Computed values

- Mn3FeNi2 [P4/mmm, No. 123], +3% biaxial strain parallel to (110), zero out-of-plane strain: DFT-r2SCAN density of states within about 0.2 eV of the Fermi energy 0.470 states/eV per atom, spin polarisation in the vicinity of the Fermi level -35.04 %, largest single-site spin moment (m_max) 3.801 Bohr magnetons, strain energy 12.56 meV per atom, average in-plane normal stress (+ tensile, − compressive) 3.958 GPa
- Mg2WPt3 [P4/mmm]: r2SCAN+D3(BJ) density of states within about 0.2 eV of the Fermi energy 0.357 states/eV per atom
- Zr6AgGa [Pm-3, No. 200]: DFT (LDA) density of states within about 0.2 eV of the Fermi energy 0.957 states/eV per atom
- Ti2Sn [P63/mmc, No. 194], under biaxial strain of +3% in the (0001) plane: DFT (LDA) density of states within about 0.2 eV of the Fermi energy 0.662 states/eV per atom, strain energy 27.69 meV per atom, average in-plane normal stress (+ tensile, − compressive) 8.599 GPa